DFT results

crystal, system, method, remark, r(Cu-H) [Å], shortest Cu–Cu bond [Å], Cu-Cu bond length (max) [Å]
clean (111) surface of copper, "surface Cu atom (bonded to H and 9 Cu; level with the adsorbate-free surface's top heavy atom; one of 3 alike) beside reacted HI (split into I (on Cu) and H (on Cu)), at a coverage of 1.14/nm²", r²SCAN+rVV10, other products may be lower, 1.73, 2.49, 2.56